Calculated properties

Compound; Space group; Case; Theory; Theoretical lowest direct band-gap energy E_dir [eV]; lab value
In2GaAl3N6; Cm; -3.6% biaxial strain in the (001) plane, other dimensions held; PBE+D4; 1.852; -
HfTi3O8; Cmmm; -3% isotropic strain within the (100) plane; PBEsol; 2.204; -
NbN (niobium nitride); I41md; -; HSEsol; 1.132; -
SnSi2Ge3; I-4m2; -0.75% isotropic strain within the (001) plane; PBE; 0.268; -
PbCdSeTe; R3m; -; PBEsol0; 1.804; -
ScGaN2; R-3m; -; B3LYP; 4.626; -
Al2TaNbO8; Cm; +1.2% isotropic strain within the (001) plane; PBEsol; 3.868; -
Ba2TiPbO6; Amm2; -4.5% uniaxial strain along [100], other dimensions held; HSE06; 3.284; -
TiSi2O6; C222; 3 GPa; vdW-DF-C09; 4.415; -
HfO2; P42/nmc; -; HSE06@PBE; 6.481; HfO2 (phase not stated): smallest direct gap = 5.9 eV
HfSn2GeO8; Pm; -; HSE06; 3.838; -
Sr2ZrTiO6; Pmm2; on the lattice of Ba2ZrTiO6; PBEsol; 2.737; -